Relaxed structures from a DFT study of Zr on Si's site near the interface of Hf0.5Zr0.5O2/SiO2 on Si(001)

They can include metastable forms and reference structures, such as a clean host or a free molecule. Learned potentials proposed many of the starting structures, and made any amorphous part.

A periodic cell (H4Hf17O130Si121Zr17), relaxed in r2SCAN:
289
Lattice="10.8885 0 0 0 10.8885 0 1.0861 -0.355 38.0228" pbc="T T T"
O 2.853 2.76 0.173
O 8.305 8.126 0.211
Si 4.026 3.893 0.313
Si 9.436 9.294 0.259
Si 1.986 7.073 0.401
Si 4.095 9.402 0.431
Si 1.593 1.764 0.458
Si 7.18 6.996 0.527
Si 7.504 1.811 0.568
Si 9.181 3.592 0.621
Si 0.226 8.181 1.548
Si 2.824 0.071 1.629
Si 8.474 0.041 1.725
Si 5.672 2.803 1.658
Si 3.016 5.491 1.746
Si 8.302 5.402 1.805
Si 5.621 8.222 1.771
Si 0.094 2.787 1.887
Si 4.27 1.4 2.986
Si 9.776 6.818 3.003
Si 1.521 9.553 3.01
Si 1.554 4.182 3.095
Si 7.028 9.598 3.065
Si 9.775 1.309 3.211
Si 6.924 4.119 3.169
Si 4.333 6.826 3.151
Si 5.623 0.05 4.399
Si 2.925 2.756 4.389
Si 2.901 8.21 4.401
Si 8.397 8.185 4.38
Si 0.25 -0.035 4.508
Si 8.342 2.723 4.454
Si 0.204 5.516 4.454
Si 5.641 5.482 4.545
Si 1.602 1.389 5.8
Si 6.975 1.382 5.798
Si 4.247 4.097 5.814
Si 9.727 4.11 5.786
Si 1.56 6.865 5.798
Si 7.052 6.852 5.815
Si 9.729 9.513 5.809
Si 4.278 9.562 5.775
Si 8.356 0.013 7.125
Si 0.208 2.745 7.141
Si 2.904 5.488 7.144
Si 5.654 8.207 7.147
Si 2.944 0.034 7.173
Si 5.63 2.746 7.153
Si 8.386 5.465 7.175
Si 11.087 8.176 7.179
Si 4.309 1.392 8.537
Si 9.712 1.376 8.486
Si 1.557 4.13 8.501
Si 6.993 4.098 8.511
Si 4.288 6.823 8.503
Si 1.564 9.543 8.513
Si 7.022 9.56 8.513
Si 9.739 6.821 8.55
Si 11.049 -0.007 9.842
Si 2.949 2.798 9.846
Si 5.688 0.035 9.88
Si 8.341 2.719 9.863
Si 5.642 5.46 9.874
Si 11.093 5.455 9.896
Si 2.944 8.191 9.869
Si 8.361 8.191 9.888
Si 1.557 1.393 11.083
Si 9.679 4.095 11.206
Si 1.579 6.831 11.231
Si 6.985 6.83 11.233
Si 4.35 9.543 11.21
Si 7.022 1.368 11.298
Si 4.311 4.115 11.283
Si 9.699 9.548 11.279
Si 2.963 0.096 12.408
Si 11.054 2.664 12.442
Si 2.959 5.521 12.616
Si 8.337 5.476 12.584
Si 5.676 8.188 12.647
Si 11.101 8.183 12.591
Si 8.322 -0.03 12.711
Si 5.671 2.737 12.667
Si 1.522 4.048 13.72
Si 1.667 9.615 13.75
Si 4.276 1.316 13.941
Si 9.782 1.331 13.939
Si 7.011 4.131 14.03
Si 9.726 6.826 13.95
Si 4.253 6.915 14.061
Si 6.995 9.49 14.175
Si 2.617 2.519 15.069
Si 10.935 5.192 15.085
Si 0.555 0.186 15.172
Si 8.724 2.982 15.189
Si 3.275 8.768 15.221
Si 5.847 5.759 15.329
Si 5.083 10.404 15.257
Si 8.229 7.851 15.481
O 1.562 1.394 15.624
O 9.841 4.092 15.691
O 7.048 6.769 15.787
H 0.841 5.82 16.164
O 3.057 3.341 16.4
O 8.148 2.21 16.508
O 11.192 10.236 16.565
H 5.35 -0.051 16.659
O 5.121 5.376 16.737
O 2.474 8.62 16.677
O 8.894 8.106 16.971
Si 1.276 9.338 17.526
Si 2.574 3.38 17.943
Si 7.855 2.704 18.019
O 6.459 3.523 17.966
O 10.007 5.906 17.976
O 1.052 3.978 18.051
Si 5.296 4.632 18.15
Si 9.776 7.497 18.201
O 11.219 8.227 18.224
O 2.635 1.886 18.532
O 9.219 3.462 18.507
O 3.805 4.192 18.649
Si 10.49 4.493 18.628
O 1.972 10.235 18.676
O 7.498 1.448 18.941
O 5.903 5.579 19.318
Si 2.062 0.739 19.494
O 9.018 7.722 19.645
O 11.455 1.221 19.915
O 6.667 10.048 19.971
Si 7.552 0.509 20.239
O 10.738 4.745 20.198
O 9.138 0.182 20.451
O 2.967 0.575 20.816
Si 6.38 5.197 20.82
Si 10.388 0.971 21.078
O 7.834 4.549 21.056
Si 9.235 7.978 21.238
Hf 6.017 8.804 21.332
O 5.329 4.133 21.488
O 6.381 6.661 21.534
O 7.1 1.213 21.611
O 10.437 8.915 21.578
O 3.301 5.717 21.705
Zr 9.723 4.412 21.802
O 10.027 2.362 21.893
O 4.169 8.215 21.897
O 7.892 8.573 22.048
O 9.373 6.575 22.107
O 2.872 3.124 22.171
Si 3.931 4.328 22.245
O 1.592 7.645 22.215
O 11.031 0.236 22.381
Si 3.07 7.144 22.41
O 5.363 10.312 22.544
Hf 3.198 1.017 22.712
O 11.317 4.721 23.122
Zr 0.738 9.202 23.157
O 2.629 9.984 23.317
Zr 7.614 6.631 23.363
Hf 6.595 0.868 23.502
O 4.882 1.928 23.565
O 1.645 1.739 23.747
O 3.887 4.526 23.911
O 8.887 4.823 23.934
O 6.494 5.023 23.921
Hf 10.461 1.486 24
O 8.443 1.93 24.033
O 3.408 7.134 24.058
O 5.915 7.614 24.092
Hf 1.864 3.762 24.175
Zr 4.487 9.194 24.164
Zr 10.494 5.989 24.671
O 11.491 7.834 24.731
O 8.787 7.394 24.828
O 6.458 10.139 24.761
O 10.622 10.587 24.857
Zr 7.557 3.59 25.073
Hf 5.045 5.944 25.05
O 3.934 0.234 25.207
O 11.02 2.989 25.299
O 1.432 5.436 25.394
O 6.568 1.691 25.538
Zr 4.528 2.278 25.758
O 2.672 3.001 25.939
O 5.629 4.063 26.044
O 3.607 8.687 25.965
Hf 2.128 7.262 26.084
O 6.695 6.434 26.479
O 3.755 6.01 26.56
O 9.933 5.952 26.609
Zr 6.863 -0.164 26.683
O 8.561 9.584 26.784
Hf 8.504 7.42 26.856
Hf 10.566 10.348 26.914
O 1.563 0.688 27.02
O 8.032 3.767 26.956
O 1.355 9.089 27.027
Zr 3.237 10.407 27.015
O 9.962 1.376 27.163
Hf 0.972 2.615 27.222
O 5.503 9.527 27.435
O 4.585 1.212 27.478
Zr 6.535 4.971 27.996
O 1.815 6.728 28.075
O 10.107 7.853 28.129
O 7.254 1.182 28.198
O 10.44 3.862 28.264
O 2.259 3.678 28.401
Hf 8.879 2.488 28.463
O 4.922 3.827 28.619
Zr 3.389 5.384 28.561
O 8.215 6.059 28.599
Hf 10.165 5.812 28.843
O 5.152 6.517 28.865
O 3.109 9.477 29.021
O 10.651 10.265 28.995
Zr 0.959 8.48 29.087
Hf 5.359 8.521 29.184
Zr 5.587 1.878 29.307
O 0.886 1.845 29.493
O 7.318 3.497 29.471
O 7.213 8.437 29.647
O 5.395 -0.153 29.903
O 3.663 1.555 30.029
O 11.242 6.916 30.235
Hf 2.303 2.987 30.341
O 9.226 1.891 30.357
O 2.843 5.098 30.447
Zr 10.884 0.492 30.704
Hf 3.604 10.463 30.724
O 9.613 4.727 30.844
O 1.109 9.42 30.972
O 4.693 8.645 31.126
O 5.858 2.577 31.368
Zr 7.923 3.38 31.476
Zr 7.512 8.505 31.612
O 1.955 0.898 31.778
O 1.05 3.719 31.825
O 9.322 8.014 31.886
Si 10.607 4.585 32.111
O 7.059 5.121 32.12
O 3.5 3.395 32.173
Hf 11.284 7.922 32.212
O 7.403 10.335 32.185
O 2.497 7.255 32.297
O 9.899 0.23 32.447
Si 4.834 2.632 32.627
Zr 2.572 5.223 32.595
O 7.88 1.954 32.817
O 11.253 5.91 32.751
O 3.211 9.864 32.87
Si 8.393 0.44 32.999
O 4.269 1.145 33.014
O 4.656 5.885 33.105
O 6.318 7.611 33.056
Hf 4.123 7.994 33.121
Si 2.75 0.507 33.161
O 9.768 3.735 33.233
Si 6.304 5.949 33.269
O 5.431 3.363 33.963
O 11.131 8.743 34.009
O 1.93 0.803 34.481
O 8.168 0.129 34.597
O 2.369 5.238 34.554
O 7.172 5.758 34.638
Si 9.984 3.494 34.873
O 3.391 7.64 34.946
O 11.508 2.927 35.2
O 9.203 7.477 35.307
O 8.808 2.531 35.388
O 3.475 2.597 35.45
Si 10.694 8.169 35.444
Si 5.1 2.86 35.496
O 9.629 4.941 35.495
Si 1.949 2.006 35.579
Si 8.451 6.068 35.605
Si 2.394 6.497 35.566
Si 7.793 1.287 35.663
O 6.186 1.64 35.662
O 11.78 7.039 35.844
O 5.418 3.876 36.733
O 10.736 9.264 36.678
O 1.857 1.316 37.042
O 2.819 5.922 37.028
O 7.806 6.053 37.095
O 8.153 0.787 37.15
H 5.832 9.614 37.242
H 10.785 3.659 37.33
O 4.102 7.908 37.98

A periodic cell (H4Hf17O130Si121Zr17), relaxed in r2SCAN:
289
Lattice="10.8885 0 0 0 10.8885 0 1.0861 -0.355 38.0228" pbc="T T T"
O 2.919 2.79 0.182
O 8.339 8.168 0.152
Si 9.485 9.322 0.19
Si 4.056 3.956 0.347
Si 1.656 1.791 0.45
Si 1.974 7.047 0.407
Si 4.097 9.375 0.387
Si 7.233 7.02 0.477
Si 7.545 1.856 0.592
Si 9.234 3.62 0.61
Si 0.247 8.212 1.529
Si 2.871 0.08 1.598
Si 8.525 0.06 1.693
Si 5.711 2.85 1.666
Si 5.659 8.234 1.724
Si 8.349 5.437 1.779
Si 3.031 5.516 1.78
Si 0.144 2.809 1.873
Si 4.31 1.419 2.964
Si 9.807 6.851 2.99
Si 1.557 9.58 2.986
Si 7.064 9.618 3.024
Si 1.58 4.198 3.107
Si 4.375 6.863 3.138
Si 9.818 1.331 3.189
Si 6.972 4.163 3.159
Si 5.667 0.075 4.371
Si 2.963 2.771 4.377
Si 8.386 2.753 4.432
Si 0.234 5.549 4.446
Si 2.941 8.246 4.383
Si 8.426 8.215 4.361
Si 0.292 -0.008 4.489
Si 5.681 5.518 4.532
Si 1.638 1.414 5.788
Si 7.016 1.411 5.772
Si 4.286 4.124 5.792
Si 9.762 4.14 5.773
Si 1.601 6.898 5.778
Si 7.088 6.887 5.804
Si 9.766 9.543 5.785
Si 4.317 9.596 5.756
Si 8.397 0.046 7.103
Si 0.247 2.776 7.125
Si 5.67 2.775 7.129
Si 2.945 5.519 7.123
Si 5.69 8.241 7.131
Si 2.984 0.064 7.157
Si 8.421 5.496 7.16
Si 0.236 8.208 7.157
Si 4.349 1.425 8.516
Si 9.749 1.409 8.469
Si 7.027 4.129 8.491
Si 1.597 4.163 8.479
Si 4.326 6.856 8.486
Si 9.778 6.854 8.528
Si 1.602 9.574 8.494
Si 7.062 9.595 8.492
Si 11.088 0.025 9.821
Si 2.99 2.834 9.823
Si 8.375 2.754 9.843
Si 5.73 0.068 9.858
Si 5.681 5.494 9.856
Si 11.134 5.489 9.872
Si 2.982 8.225 9.852
Si 8.4 8.224 9.866
Si 1.597 1.43 11.056
Si 9.713 4.137 11.179
Si 1.616 6.864 11.212
Si 7.026 6.865 11.215
Si 4.394 9.577 11.189
Si 7.058 1.402 11.278
Si 4.349 4.15 11.263
Si 9.736 9.581 11.258
Si 3.01 0.139 12.378
Si 11.085 2.703 12.406
Si 5.71 2.774 12.647
Si 8.382 5.518 12.569
Si 2.997 5.556 12.596
Si 5.718 8.221 12.632
Si 11.137 8.216 12.572
Si 8.357 0.002 12.688
Si 1.546 4.085 13.685
Si 1.714 9.653 13.708
Si 4.311 1.36 13.924
Si 9.816 1.372 13.902
Si 9.765 6.869 13.95
Si 7.058 4.165 14.006
Si 4.295 6.943 14.045
Si 7.036 9.526 14.161
Si 2.637 2.561 15.036
Si 0.59 0.222 15.117
Si 10.971 5.223 15.07
Si 8.763 3.011 15.171
Si 3.319 8.809 15.181
Si 5.122 10.445 15.232
Si 5.896 5.785 15.309
Si 8.265 7.894 15.489
O 1.594 1.424 15.595
O 9.878 4.122 15.675
O 7.083 6.807 15.774
H 0.878 5.842 16.154
O 3.048 3.426 16.351
O 8.188 2.23 16.486
O 11.197 10.245 16.487
H 5.382 -0.019 16.638
O 2.516 8.669 16.636
O 5.192 5.367 16.716
O 8.903 8.145 16.995
Si 1.294 9.374 17.458
Si 2.581 3.44 17.899
Si 7.888 2.701 18.004
O 6.449 3.452 17.962
O 1.064 4.037 18.046
O 10.019 5.951 17.984
Si 5.334 4.611 18.126
Si 9.82 7.543 18.205
O 11.272 8.247 18.167
O 2.645 1.93 18.438
O 9.219 3.518 18.48
O 3.822 4.23 18.613
Si 10.497 4.532 18.625
O 1.942 10.299 18.605
O 7.624 1.437 18.94
O 5.971 5.54 19.292
Si 2.048 0.806 19.409
O 9.151 7.803 19.686
O 11.448 1.339 19.832
O 6.778 10.048 19.933
O 10.726 4.76 20.201
Si 7.62 0.522 20.262
O 9.208 0.221 20.551
O 2.948 0.612 20.721
Si 6.341 5.154 20.827
Si 10.476 1.05 21.073
O 7.803 4.553 21.145
Hf 6.029 8.734 21.185
Si 9.256 8.014 21.296
O 5.215 4.126 21.417
O 6.289 6.624 21.522
O 7.095 1.238 21.598
O 3.227 5.789 21.634
Zr 9.737 4.48 21.832
O 10.309 9.05 21.826
O 10.047 2.403 21.934
O 4.15 8.255 21.901
O 7.839 8.485 22.007
O 2.697 3.222 22.085
O 9.405 6.595 22.12
Si 3.811 4.37 22.16
O 1.562 7.772 22.206
O 11.322 0.394 22.312
Si 3.016 7.196 22.381
O 5.655 10.086 22.536
Hf 2.935 1.149 22.62
O 4.72 1.7 23.238
O 11.289 4.819 23.178
Zr 0.765 9.312 23.24
Zr 7.558 6.6 23.327
O 2.704 10.097 23.369
Hf 6.46 0.871 23.453
O 3.812 4.568 23.826
O 6.4 4.999 23.823
O 1.589 1.937 23.901
O 8.829 4.864 23.938
Hf 10.432 1.628 23.986
O 3.349 7.165 24.035
Zr 4.485 9.14 24.044
O 8.368 1.945 24.054
O 5.88 7.572 24.126
Hf 1.848 3.906 24.262
Zr 10.394 6.07 24.748
O 10.703 -0.173 24.781
O 8.687 7.439 24.807
O 11.457 7.948 24.813
O 6.092 10.213 24.906
Zr 7.439 3.597 24.996
Hf 4.966 5.931 25.022
O 10.917 3.152 25.31
O 6.338 1.778 25.443
O 3.586 0.686 25.523
O 1.361 5.563 25.464
O 3.56 8.86 25.92
O 5.521 4.112 25.966
O 2.625 3.264 26.135
Hf 2.09 7.354 26.169
Zr 4.497 2.316 26.306
O 6.663 6.243 26.355
O 9.752 5.951 26.621
O 3.723 6.154 26.615
O 8.639 9.7 26.55
Zr 6.803 10.591 26.745
Hf 8.239 7.523 26.812
O 7.929 3.634 26.911
Hf 10.536 10.467 26.861
O 9.912 1.483 27.062
Zr 3.109 10.466 27.079
O 1.463 0.814 27.233
Hf 0.86 2.722 27.162
O 1.292 9.131 27.217
O 6.401 8.739 27.469
O 4.955 0.635 27.588
Zr 6.412 4.803 27.882
O 1.608 6.644 28.087
O 4.841 3.279 28.247
O 9.77 7.811 28.169
O 7.307 1.023 28.256
O 10.351 3.821 28.296
Hf 8.776 2.468 28.414
Zr 3.076 5.251 28.549
O 7.968 6.007 28.572
O 2.071 3.465 28.731
Hf 9.923 5.789 28.815
O 3.84 9.344 28.777
O 5.065 6.098 28.854
O 10.385 10.325 28.868
Hf 5.396 8.026 29.09
Zr 11.376 8.525 29.167
Zr 5.644 1.666 29.42
O 7.176 3.469 29.414
O 3.615 1.197 29.723
O 7.149 8.319 30.02
O 11.537 1.488 30.08
O 11.006 6.821 30.25
O 8.869 1.85 30.361
Hf 2.204 2.47 30.541
O 3.014 5.364 30.46
O 5.644 -0.092 30.613
O 1.862 9.067 30.673
Hf 3.555 10.166 30.685
O 9.563 4.645 30.814
Zr 10.16 0.285 30.864
O 4.729 8.449 31.079
O 10.286 9.141 31.103
O 5.779 2.707 31.363
Zr 7.833 3.465 31.442
Zr 6.697 9.274 31.567
O 1.109 3.828 31.711
O 2.44 0.736 31.879
Si 10.613 4.597 32.05
O 7.147 5.272 32.036
O 8.139 10.555 32.021
Hf 11.502 7.919 32.105
O 3.471 3.288 32.229
Zr 2.611 5.192 32.49
O 2.544 7.268 32.475
Si 4.905 2.725 32.734
O 11.209 5.958 32.684
O 10.134 0.887 32.823
O 7.744 2.131 32.908
O 3.699 9.85 33.021
O 4.802 5.938 33.069
O 6.384 7.82 33.091
Si 8.562 0.762 33.163
O 9.852 3.748 33.216
Si 6.444 6.124 33.188
Si 3.172 0.478 33.295
O 4.606 1.247 33.334
Hf 4.181 7.899 33.331
O 11.116 8.737 33.881
O 5.458 3.572 34.017
O 2.194 0.77 34.519
O 2.435 5.236 34.485
O 8.066 0.229 34.621
O 7.285 5.852 34.555
Si 10.081 3.501 34.843
O 3.485 7.568 35.116
O 11.594 2.9 35.162
O 9.264 7.508 35.264
O 8.906 2.544 35.394
Si 10.751 8.189 35.356
O 3.517 2.728 35.503
Si 5.127 3.034 35.537
O 9.715 4.954 35.463
Si 2.047 2.012 35.568
Si 8.543 6.089 35.561
Si 2.41 6.418 35.579
Si 7.795 1.396 35.722
O 6.226 1.834 35.747
O 11.821 7.047 35.745
O 10.812 9.274 36.603
O 5.419 4.039 36.79
O 1.925 1.334 37.037
O 7.882 6.06 37.044
O 2.738 5.85 37.067
O 8.168 0.839 37.178
H 5.806 9.57 37.174
H 10.83 3.667 37.309
O 4.108 7.862 37.968

A periodic cell (H4Hf17O130Si121Zr17), relaxed in r2SCAN:
289
Lattice="10.8885 0 0 0 10.8885 0 1.0861 -0.355 38.0228" pbc="T T T"
O 2.827 2.712 0.163
O 8.274 8.027 0.164
Si 4.001 3.842 0.295
Si 9.378 9.221 0.268
Si 1.572 1.707 0.44
Si 1.903 7.087 0.384
Si 4.073 9.359 0.429
Si 7.467 1.757 0.547
Si 9.15 3.536 0.614
Si 7.149 6.915 0.563
Si 2.803 0.028 1.628
Si 5.642 2.757 1.649
Si 0.183 8.168 1.584
Si 8.425 -0.012 1.717
Si 2.954 5.46 1.683
Si 8.289 5.339 1.828
Si 5.59 8.172 1.772
Si 0.068 2.729 1.869
Si 4.245 1.36 2.985
Si 9.746 6.776 3.021
Si 1.493 9.533 3.026
Si 1.523 4.143 3.068
Si 4.278 6.774 3.124
Si 6.992 9.548 3.07
Si 9.743 1.258 3.199
Si 6.891 4.064 3.173
Si 5.594 0.011 4.401
Si 2.896 2.725 4.377
Si 8.365 8.145 4.39
Si 2.87 8.168 4.397
Si 8.315 2.673 4.453
Si 5.598 5.442 4.529
Si 0.186 5.47 4.452
Si 0.219 10.826 4.517
Si 6.95 1.339 5.802
Si 1.575 1.365 5.799
Si 4.217 4.06 5.811
Si 9.7 4.069 5.781
Si 1.535 6.825 5.799
Si 7.012 6.811 5.809
Si 4.248 9.522 5.773
Si 9.703 9.476 5.813
Si 8.333 -0.024 7.132
Si 11.073 2.716 7.146
Si 2.882 5.453 7.147
Si 5.628 8.172 7.148
Si 2.918 0.003 7.168
Si 5.605 2.712 7.15
Si 8.357 5.429 7.168
Si 11.063 8.139 7.179
Si 9.69 1.345 8.489
Si 4.285 1.36 8.536
Si 1.533 4.1 8.507
Si 6.969 4.064 8.509
Si 4.266 6.79 8.506
Si 9.711 6.786 8.548
Si 1.541 9.512 8.511
Si 6.999 9.525 8.518
Si 11.03 -0.037 9.842
Si 2.93 2.769 9.849
Si 5.669 0.008 9.881
Si 8.321 2.692 9.864
Si 5.625 5.431 9.876
Si 11.07 5.428 9.899
Si 2.925 8.166 9.868
Si 8.341 8.158 9.893
Si 1.537 1.364 11.085
Si 9.656 4.069 11.211
Si 1.56 6.808 11.23
Si 6.967 6.796 11.243
Si 4.333 9.517 11.211
Si 7.005 1.343 11.301
Si 4.295 4.088 11.286
Si 9.681 9.521 11.281
Si 2.949 0.073 12.41
Si 11.035 2.64 12.444
Si 8.319 5.446 12.601
Si 2.945 5.503 12.614
Si 5.663 8.167 12.649
Si 11.089 8.163 12.595
Si 8.309 -0.053 12.714
Si 5.66 2.716 12.674
Si 1.506 4.028 13.712
Si 1.654 9.597 13.755
Si 4.262 1.295 13.941
Si 9.767 1.31 13.946
Si 9.717 6.805 13.954
Si 6.997 4.101 14.057
Si 4.239 6.898 14.061
Si 6.986 9.468 14.177
Si 2.612 2.514 15.067
Si 10.927 5.171 15.086
Si 0.55 0.177 15.177
Si 8.715 2.949 15.22
Si 3.265 8.753 15.225
Si 5.837 5.751 15.336
Si 5.075 10.386 15.256
Si 8.233 7.838 15.493
O 1.554 1.391 15.617
O 9.834 4.072 15.686
O 7.049 6.754 15.772
H 0.842 5.8 16.156
O 3.061 3.361 16.377
O 8.18 2.173 16.552
O 11.191 10.23 16.567
H 5.344 -0.066 16.656
O 5.105 5.408 16.745
O 2.472 8.619 16.681
O 8.895 8.092 16.979
Si 1.279 9.343 17.538
Si 2.602 3.387 17.933
O 6.503 3.573 17.906
O 10.027 5.91 17.98
Si 7.877 2.723 18.051
O 1.082 3.987 18.05
Si 5.324 4.653 18.152
Si 9.784 7.497 18.22
O 11.224 8.233 18.23
O 2.679 1.879 18.478
O 9.256 3.469 18.509
O 3.839 4.187 18.641
Si 10.523 4.503 18.645
O 1.978 10.248 18.674
O 7.463 1.532 19.029
O 5.939 5.593 19.315
Si 2.102 0.763 19.478
O 9.034 7.735 19.661
O 0.618 1.289 19.886
O 6.717 10.082 19.997
O 10.781 4.768 20.205
Si 7.588 0.546 20.297
O 9.192 0.248 20.416
O 3.022 0.601 20.785
Si 6.435 5.215 20.817
O 7.888 4.56 21.028
Si 10.443 1.026 21.054
Si 9.257 8.001 21.259
Hf 6.062 8.806 21.337
O 5.378 4.153 21.473
O 6.436 6.674 21.533
O 10.45 8.952 21.589
O 7.178 1.193 21.705
O 3.34 5.744 21.677
Zr 9.766 4.466 21.825
O 10.076 2.406 21.892
O 4.206 8.234 21.882
O 2.915 3.156 22.123
O 9.391 6.598 22.115
O 7.927 8.595 22.079
Si 3.973 4.355 22.213
O 1.633 7.688 22.189
O 11.119 0.287 22.331
Si 3.102 7.166 22.394
O 5.489 10.259 22.608
Hf 3.214 1.067 22.692
O 11.358 4.812 23.129
Zr 0.783 9.238 23.148
O 2.681 10.026 23.281
Zr 7.644 6.653 23.403
O 4.925 1.885 23.537
Hf 6.649 0.823 23.599
O 1.692 1.82 23.734
O 3.93 4.543 23.88
O 8.92 4.833 23.948
O 6.525 5.026 23.926
Hf 10.515 1.547 23.96
O 3.427 7.136 24.042
O 8.492 1.928 24.063
O 5.927 7.612 24.098
Hf 1.903 3.836 24.163
Zr 4.492 9.2 24.17
Zr 10.488 6.011 24.745
O 11.517 7.854 24.727
O 10.782 10.65 24.779
O 8.802 7.404 24.86
O 6.387 10.108 24.939
Hf 5.067 5.944 25.05
Zr 7.564 3.582 25.079
O 3.891 0.281 25.234
O 11.053 3.073 25.26
O 1.447 5.466 25.446
O 6.583 1.702 25.546
Zr 4.548 2.265 25.737
O 2.71 3.082 25.919
O 3.571 8.719 25.928
O 5.644 4.074 26.055
Hf 2.138 7.295 26.101
O 6.731 6.436 26.457
O 8.785 9.68 26.51
O 3.784 6.049 26.58
O 9.948 6.002 26.688
Hf 10.656 10.473 26.83
Hf 8.493 7.557 26.93
Zr 6.932 10.497 26.862
O 1.589 0.806 26.997
O 8.054 3.799 26.965
O 1.364 9.147 27.037
Zr 3.219 10.435 27.032
O 10.004 1.481 27.079
Hf 1.014 2.722 27.17
O 4.539 1.344 27.519
O 5.171 9.67 27.525
Zr 6.562 5.031 27.967
O 7.281 1.162 28.149
O 1.888 6.855 28.131
O 10.111 7.868 28.216
O 10.445 3.886 28.279
O 7.349 8.759 28.292
Hf 8.903 2.493 28.405
O 2.278 3.801 28.395
Zr 3.447 5.517 28.596
O 4.945 3.946 28.673
O 8.193 6.089 28.678
Hf 10.129 5.821 28.846
O 5.218 6.655 28.881
O 10.675 10.362 28.927
Zr 0.912 8.568 29.098
Zr 5.615 1.948 29.224
Hf 5.621 8.634 29.161
O 2.917 9.68 29.151
O 7.325 3.474 29.444
O 0.932 1.891 29.484
O 5.54 -0.139 29.916
O 3.753 1.603 30.043
O 9.213 1.864 30.326
Hf 2.368 3.016 30.276
O 11.25 6.897 30.281
O 2.875 5.147 30.488
Zr 10.897 0.562 30.671
Hf 3.746 10.508 30.732
O 9.617 4.661 30.86
O 4.714 8.642 31.099
O 11.642 9.392 31.061
O 5.856 2.615 31.335
Zr 7.905 3.362 31.425
O 2.009 0.837 31.712
O 1.077 3.639 31.786
O 9.2 7.512 32.035
Si 10.625 4.47 32.098
Hf 11.236 7.751 32.124
O 3.494 3.372 32.19
O 7.089 5.07 32.153
O 7.944 10.109 32.204
O 2.424 7.268 32.361
O 10.114 0.62 32.58
Si 4.844 2.617 32.594
Zr 2.566 5.186 32.567
O 7.766 1.9 32.793
O 11.295 5.767 32.785
O 3.217 9.839 32.865
Si 8.561 0.534 32.952
O 4.293 1.114 32.974
O 4.689 5.922 32.983
Hf 4.159 7.998 33.007
Si 2.757 0.484 33.114
O 9.782 3.645 33.237
Si 6.313 5.932 33.246
O 6.421 7.618 33.253
Zr 8.297 8.532 33.296
O 10.449 8.841 33.904
O 5.424 3.337 33.95
O 1.931 0.775 34.438
O 8.219 0.054 34.552
O 2.497 5.233 34.553
O 7.11 5.624 34.666
Si 10.006 3.426 34.859
O 3.478 7.677 34.912
O 11.532 2.903 35.214
O 9.018 7.402 35.293
O 8.835 2.448 35.371
O 3.49 2.527 35.449
Si 2.424 6.566 35.448
O 11.77 7.147 35.371
Si 10.552 8.166 35.378
Si 5.109 2.804 35.463
O 9.611 4.876 35.5
Si 7.803 1.219 35.633
O 6.204 1.577 35.611
Si 1.961 1.951 35.558
Si 8.359 5.898 35.649
O 5.425 3.802 36.719
O 10.664 9.164 36.66
O 1.852 1.243 37.016
O 2.557 6.075 36.992
O 8.142 0.712 37.124
O 7.764 5.921 37.145
H 5.812 9.572 37.24
H 10.747 3.615 37.325
O 4.076 7.871 37.972
